At the BEEF-vdW, on RPBE's structures level, Sc3ZrO (1 0 0) (space group Cm, No. 8) shows an adsorption energy ΔE_H calculated with the BEEF-vdW functional of -1.13 eV.
At the BEEF-vdW, on RPBE's structures level, Ag5Au4 (3 0 1) (space group I4/mmm, No. 139) shows an adsorption energy ΔE_H calculated with the BEEF-vdW functional of 0.33 eV, an OOH adsorption energy (BEEF-vdW) of 3.84 eV and a hydrogen adsorption energy minus OOH adsorption energy calculated with the BEEF-vdW functional of -3.51 eV.
According to BEEF-vdW, on RPBE's structures, Ti8Nb2CrSb5 (1 0 0) (space group I422, No. 97) has an adsorption energy ΔE_H calculated with the BEEF-vdW functional of -1.02 eV, an OH adsorption energy (BEEF-vdW) of -2.65 eV and a hydrogen adsorption energy minus OH adsorption energy calculated with the BEEF-vdW functional of 1.63 eV.
According to BEEF-vdW, on RPBE's structures, Co2Ir (0 0 1) (space group Cmcm, No. 63) (slab: large) has an adsorption energy ΔE_H calculated with the BEEF-vdW functional of -0.34 eV.
At the BEEF-vdW, on RPBE's structures level, Sr2Pd3P3 (1 1 6) (space group Immm, No. 71) shows an adsorption energy ΔE_H calculated with the BEEF-vdW functional of -0.22 eV, an adsorption energy ΔE_S calculated with the BEEF-vdW functional of -1.13 eV and a difference in adsorption energies ΔE_ads(H) − ΔE_ads(S) at the BEEF-vdW level of 0.92 eV.
At the BEEF-vdW, on RPBE's structures level, Zr2NbSi2 (2 1 1) (space group P4/mbm, No. 127) shows an adsorption energy ΔE_H calculated with the BEEF-vdW functional of -1.19 eV.
At the BEEF-vdW, on RPBE's structures level, tungsten aluminum boride MAB phase (0 1 0) shows an adsorption energy ΔE_H calculated with the BEEF-vdW functional of -0.80 eV, a CO adsorption energy (BEEF-vdW) of -1.90 eV and a hydrogen adsorption energy minus CO adsorption energy calculated with the BEEF-vdW functional of 1.10 eV.
At the BEEF-vdW, on RPBE's structures level, Ta2Cr2C3 (10-17) (space group R-3m, No. 166) (slab: large) shows an adsorption energy ΔE_H calculated with the BEEF-vdW functional of -0.50 eV.
At the BEEF-vdW, on RPBE's structures level, the (10-10) facet of kotulskite (palladium monotelluride) shows an adsorption energy ΔE_H calculated with the BEEF-vdW functional of 0.32 eV, an adsorption energy ΔE_S calculated with the BEEF-vdW functional of 0.33 eV and a difference in adsorption energies ΔE_ads(H) − ΔE_ads(S) at the BEEF-vdW level of -0.01 eV.
According to BEEF-vdW, on RPBE's structures, the (112) surface of PrHfPd6 (space group P4/mmm) (slab: large) has an adsorption energy ΔE_H calculated with the BEEF-vdW functional of -0.50 eV, an adsorption energy ΔE_N calculated with the BEEF-vdW functional of 0.72 eV and a difference in adsorption energies ΔE_ads(H) − ΔE_ads(N) at the BEEF-vdW level of -1.212 eV.
At the BEEF-vdW, on RPBE's structures level, HfTaSi (0 0 1) (space group I4/mmm, No. 139) shows an adsorption energy ΔE_H calculated with the BEEF-vdW functional of -0.35 eV.
According to BEEF-vdW, on RPBE's structures, Mo2Ga2C (0001) (space group P63/mmc, No. 194) has an adsorption energy ΔE_H calculated with the BEEF-vdW functional of -0.39 eV.